DFT results

| Crystal | Case | Method | Remark | W 4f7/2 binding energy (referenced to the Fermi level, calibrated to one measured line) [eV] | W 4f7/2 CLS relative to the substrate component [eV] |
|---|---|---|---|---|---|
| bare W(110) | surface W atom (bonded to 10 W, and to C and Al of the adsorbate; 0.1 Å above the adsorbate-free surface's top heavy atom) beside the adsorbed product of the step AlHMe2 → AlMe2* + H*, coverage 0.88 per nm² | PBEsol ΔSCF on r²SCAN+rVV10 geometries | its lab check passed, but had no case like this; the product may have lower forms | 31.27 | -0.12 |